Calculated properties

## β-Si3N4(0001) (NH2: 6.0 nm⁻², NH: 6.0 nm⁻²), band of the antisymmetric N-H stretch of weakly hydrogen-bonded NH2 bonded to Hf and Si (one mode per cell) at the reacting site after the step N-HfCl3* + NH3 → N-HfCl2(NH2)* + HCl (earlier: HfCl4 binds at N-H and loses Cl as HCl), in-plane cell area of 1.5 nm²
DFT (PBEsol) results
remark: such values missed their lab check in r2SCAN+rVV10; the product may have lower forms
harmonic frequency: 3485 cm^-1

## Si(110) surface with all other sites capped by H, band of the Si-H stretch of SiH bonded to three Si (one mode per cell) at the reacting site before the step SiH3CH3(g) → SiH2CH3* + H* (at two bonded surface atoms (bare Si and bare Si)), in-plane cell area of 1.3 nm²
r2SCAN+rVV10 results
harmonic frequency: 2158 cm^-1
anharmonic vibrational frequency in the Morse approximation: 2078 cm^-1
ν̃_harm with H replaced by ²H: 1552 cm^-1

## Q³ α-cristobalite SiO2(101) surface (4.9 SiOH nm⁻²), band of the O-H stretch of OH bonded to Si (3 modes per cell) at the reacting site before the step O-H* + HfCl4 → O-HfCl3* + HCl, in-plane cell area of 1.6 nm²
DFT (PBEsol) results
remark: such values missed their lab check in r2SCAN+rVV10
intensity-weighted harmonic frequency ΣI_iω_i/ΣI_i: 3588 cm^-1

## baddeleyite-type hafnium oxide, Ca(Hf)-N(O), charge 0, at a 3-fold site of O, C1 symmetry, local vibrational mode: the only one, mainly a stretch of O-N
HSE06 at r2SCAN's lattice results
remark: its lab check passed, but had no case like this
harmonic vibrational frequency: 1100 cm^-1

## alpha-Al2O3 (space group R-3c), Si on Al's site next to interstitial H, charge -1, C3 symmetry, local vibrational mode: the highest of 2, mainly a stretch of Si-H
PBEsol at r2SCAN's lattice results
remark: rough, as the stretch pulls hard on its neighbours
harmonic vibrational frequency: 2681 cm^-1

## Ge(100)-(2×1), with one OH and one H on each dimer, and every OH on the same side of the row, band of the Ge-H stretch of GeH bonded to three Ge (3 modes per cell) at the reacting site before the step O-H* + HfCl4 → O-HfCl3* + HCl, 1.3 nm² cell
rev-vdW-DF2 results
intensity-weighted harmonic frequency ΣI_iω_i/ΣI_i: 1978 cm^-1